bare Ir(111), surface Ir atom (bonded to H and 9 Ir, and to C of the adsorbate; 0.1 Å above the adsorbate-free surface's top heavy atom) beside reacted dicobalt hexacarbonyl tert-butylacetylene (split into C10H9Co2O4 (on Ir), 2 × CO (on Ir) and H (on Ir)), coverage 0.63 per nm² by PBEsol ΔSCF on r2SCAN+rVV10 geometries (remark: its lab check passed, but had no case like this; other products may be lower) -> binding energy of the Ir 4f7/2 photoemission line (zero at the Fermi level, calibrated using one measured line) 60.55 eV, Ir 4f7/2 binding energy shift relative to the substrate peak -0.25 eV